| compound | case | method | shortest In-S distance [Å] |
|---|---|---|---|
| one In atom on a free-standing 1H-MoS2 monolayer with an S tetravacancy, two adjacent sites vacant in both the top and bottom faces | where it lands | r2SCAN+rVV10 | 3.15 |